Compound, Space group, Functional, Electronic permittivity by r2SCAN, measured
cubic antiperovskite Mg3NSb, -, DFT-r2SCAN, 10.41, -
LiO6SbW, P312, DFT-r2SCAN, 4.18, -
AlN, Pm-3n, DFT-r2SCAN, 3.60, AlN (P63mc): electronic permittivity 4.6
O2Sr, Immm, DFT-r2SCAN, 2.97, -